amorphous SiO<sub>2</sub> surface carrying 4.1 × 10¹⁴ OH/cm², band of the torsion of CH3 bonded to C (mixed with the Hf-N stretch of N bonded to two C and Hf; one mode per cell) at the reacting site before the step (O)2Hf(NEtMe)2* + H2O → (O)2Hf(NEtMe)(OH)* + HNEtMe (earlier: Hf(NEtMe)4 binds at O-H and loses NEtMe as HNEtMe, then the grafted group loses NEtMe as HNEtMe to another O-H), 1.5 nm² cell / DFT (PBEsol) (remark: not checked against measurements; one small patch, and a learned potential made the glass; less sure, as it couples to atoms that were held) / I<sub>IR</sub> per cell (E ⊥ surface): 0.4 km/mol